Simulation summary

formula	symmetry	case	functional	remark	result
Al3V	I4/mmm	disorder due to antisite defects, D0₂₂, long-range order parameter S = 0.75 (S = 1 fully ordered, S = 0 random), ferromagnetic starting moments	LDA on PBEsol geometries	-	site-averaged absolute magnetic moment 0.00 Bohr magnetons; largest local magnetic moment magnitude 0.01 Bohr magnetons
Si2V	P6222	O atoms dispersed at random in the lattice interstices, 5.8 for every 100 sites of the host lattice, starting from ferromagnetic order	r²SCAN on PBEsol geometries	some moments ended antiparallel, which may not be the lowest order; the interstitials may not be on their most stable site; not fully relaxed; this functional tends to overestimate metals' moments	site-averaged absolute magnetic moment 0.05 Bohr magnetons; largest local magnetic moment magnitude 0.96 Bohr magnetons
non-crystalline Co35Ti65	-	melt-quenched, aligned starting moments	PBEsol	a learned potential made the glass	average absolute local moment 0.00 Bohr magnetons; largest atomic moment (magnitude) 0.01 Bohr magnetons
SiV3	Pm-3n	random vacancies on the V sublattice, 8% V-site defects, equivalent to 6.2 in every 100 lattice sites, spins initialized ferromagnetically	r²SCAN on PBEsol geometries	some moments ended antiparallel, which may not be the lowest order; this functional tends to overestimate metals' moments	site-averaged absolute magnetic moment 0.05 Bohr magnetons; largest local magnetic moment magnitude 1.27 Bohr magnetons
CoSi	P213	randomly distributed substitutional B on Si sites, 6% Si-site defects, equivalent to 3.1 in every 100 lattice sites, spins initialized ferromagnetically	r²SCAN on PBEsol geometries	this functional tends to overestimate metals' moments	site-averaged absolute magnetic moment 0.06 Bohr magnetons; largest local magnetic moment magnitude 0.76 Bohr magnetons
AlSc	Pm-3m	disorder due to antisite defects, long-range order parameter S = 0.00 (S = 1 fully ordered, S = 0 fully random), ferromagnetic starting moments	r²SCAN on PBEsol geometries	the lattice partly rebuilt itself on relaxing; a cell changed shape, which a film might not allow; this functional tends to overestimate metals' moments; relaxed without spin	site-averaged absolute magnetic moment 0.03 Bohr magnetons; largest local magnetic moment magnitude 0.31 Bohr magnetons